Calculated properties

* orthorhombic ScVPt2Sn2 (Pmn21): HSE06 ε_inf 32.4, refractive index 5.69, birefringence Δn 0.499, normal-incidence reflectance below the band gap 0.492, electronic contribution to the polarizability 26.5 Å³ per formula unit
* monoclinic CaSi7N10 (Pc), negative charge carriers (e⁻): HSE06+SOC (S²σ/τ)_max at T = 300 K 3.0 ×10¹⁰ W/(m K² s), (S²σ/τ)_max at T = 600 K 7.8 ×10¹⁰ W/(m K² s), (S²σ/τ)_max at T = 900 K 12 ×10¹⁰ W/(m K² s)
* cubic Ba4TiP4 (P-43n): r²SCAN+rVV10 rms vibrational amplitude of barium along a single axis at T = 0 K 0.042 Å, rms vibrational amplitude of titanium along a single axis at T = 0 K 0.044 Å, rms vibrational amplitude of phosphorus along a single axis at T = 0 K 0.057 Å
* orthorhombic SrCa3S4 (Cmmm): r2SCAN rms vibrational amplitude of strontium along a single axis at T = 298 K 0.085 Å, rms vibrational amplitude of calcium along a single axis at T = 298 K 0.091 Å, rms vibrational amplitude of sulfur along a single axis at T = 298 K 0.088 Å
* orthorhombic MgScGaO4 (Imma): r2SCAN isochoric specific heat capacity (298 K) 0.637 kJ/(kg K)
* orthorhombic LiMgN, holes in the valence band: HSE06+SOC S at carrier concentration 1e+18 cm⁻³ and T = 900 K 845 μV K⁻¹, S at carrier concentration 1e+19 cm⁻³ and T = 900 K 647 μV K⁻¹, S at carrier concentration 1e+20 cm⁻³ and T = 900 K 449 μV K⁻¹, S at carrier concentration 1e+21 cm⁻³ and T = 900 K 256 μV K⁻¹
* hexagonal CsVCl3 (P63/mmc), 300 K: r²SCAN+U+rVV10 median v_g (heat carriers, lowest-κ direction) 1.4 km s⁻¹, median relaxation time of heat-carrying phonons along the lowest-κ direction 6.9 ps
* hexagonal La3Pd2CuIn3 (P-62m): r2SCAN Drude plasma frequency in the a direction 2.4 eV, c-axis plasma frequency 4.6 eV